We ran rev-vdW-DF2 on the band of the O-C stretch of CH3 bonded to O (mixed with the Si-O stretch of O bonded to C and Si; 3 modes per cell) at the reacting site after the step O-H* + Si(nPr)(OMe)3 → O-Si(OMe)3* + C3H8 on amorphous SiO₂ surface with 4.1 OH groups per nm² (simulation cell of 1.5 nm²) (remark: not checked against measurements; one small patch, and a learned potential made the glass; the product may have lower forms) and found that its infrared intensity (per cell, field normal to the surface) is 250 km/mol.